r²SCAN-L predicts that a neutral tin self-interstitial (Sn(i)) in Sn2Sc6N in Fm-3m (36-atom cell, from the pure elements) (remark: doubtful: it includes the strain energy of another functional's geometry) has a ΔEf of 2.63 eV.
r2SCAN gives a neutral indium vacancy (V(In)) (site 2 of 2) in Al2In2P3As in P3m1 (32-atom cell) (remark: doubtful: the moment doesn't fit the electron count, so bands are partly filled on this k-mesh) a net magnetic moment of the simulation cell (spin only) of 1.136 Bohr magnetons and a maximum atom-resolved spin moment of 0.456 Bohr magnetons.
DD-r²SCANH predicts that a neutral yttrium vacancy (V(Y)) in BiYMg2O6 in R3 (40-atom cell) (remark: doubtful) has a computed maximum gap around the Fermi energy of 3.395 eV.
HSE06 gives the Al2Ni2Y (100) surface in I4/mmm (5.9 Å film) an electronic density of states near the Fermi level (within about 0.2 eV) of 0.457 states/eV per atom.
PBE0-1/3 predicts that Bi2CsBr7 in P-1 has a computed maximum gap around the Fermi energy of 4.972 eV and a computed HOMO-LUMO gap of 4.972 eV.
HSE06 gives the (101) surface of Sc5Ru4In in P4/mmm (12.6 Å film) (remark: doubtful: it includes the strain energy of another functional's geometry) a specific surface energy of 2.06 J/m2.
HSE06 gives the (11-20) surface of Ba5Sr2 in R-3m (6.8 Å film) an electronic density of states near the Fermi level (within about 0.2 eV) of 1.026 states/eV per atom.
vdW-DF2 gives the Hf4CN3 (11-20) surface in P-3m1 (7.9 Å film) an electronic density of states near the Fermi level (within about 0.2 eV) of 0.515 states/eV per atom.
r2SCAN gives a neutral iron-on-hafnium antisite defect (Fe(Hf)) in Co4FeHf in F-43m (24-atom cell, from the pure elements) a ΔEf of 1.54 eV.
HSE06 predicts that Cs3F2Cl in P-3m1 has a computed lowest direct bandgap of 6.277 eV.
PBEsol gives iron replacing molybdenum (Fe(Mo)) in AlCoMoTi in F-43m (1 in 8) a substitution energy of -0.86 eV.
MACE-MPA-0 (machine-learned potential) predicts that the HfBaSe3 (010) surface in Cmcm (10.7 Å film) has a specific surface energy of 0.21 J/m2.